DFT results

With PBEsol, we obtain for a 2D sheet of chromium phosphorus tetrasulfide (CrPS4) an ionization energy of 5.64 eV.

Calculations on a 2D sheet of SnPtS4 with PBEsol yield an ionization energy of 6.13 eV.

With AM05, we obtain for a sheet of NaSbBr4 (on the lattice of AgSbBr4) an ionization energy of 6.62 eV.

With HSE06@PBE, we obtain for a sheet of CdSn3O4 (-2% uniaxial strain in its plane, at right angles to a shortest lattice vector) (remark: doubtful) an ionization energy of 5.08 eV.

With r2SCAN, we obtain for a 2D sheet of ordered HfTe0.5Se0.5S an ionization energy of 5.84 eV.

With PBE, we obtain for a sheet of SnSe (+1% biaxial strain in its plane) an ionization energy of 4.53 eV.

Calculations on a sheet of GeInSbTe4 (on the lattice of GeBiSbTe4) with LDA (remark: doubtful) yield an ionization energy of 5.53 eV.

With TPSS, we obtain for a 2D sheet of ordered As2S1.5Se1.5 (remark: doubtful) an ionization energy of 5.50 eV.

With optB88-vdW, we obtain for a 2D sheet of ordered MoTe1.5S0.5 (remark: doubtful) an ionization energy of 4.81 eV.

With PBEsol, we obtain for a 2D sheet of Zn2PI (remark: doubtful) an ionization energy of 3.89 eV.

With rev-vdW-DF2, we obtain for a 2D sheet of ordered Sn0.5Ge0.5Te an ionization energy of 4.65 eV.

Calculations on a sheet of LuTaS2Se2 with r2SCAN (remark: doubtful) yield an ionization energy of 5.97 eV.